First-principles data

| formula | symmetry | case | method | result |
|---|---|---|---|---|
| fluorite-type NiSi2 | - | +2.4% biaxial strain in the (111) plane | PBEsol+DMFT | largest local d moment surviving at long times in the paramagnet 0.034 μ_B; largest unscreened (instantaneous) d-shell local moment 0.980 μ_B; effective mass enhancement 1.069 |
| Cu7Si | Fm-3m | +0.5% uniaxial strain along [110] | PET-OMAD-S (machine-learned potential) | volume per atom 11.4 Å^3/atom |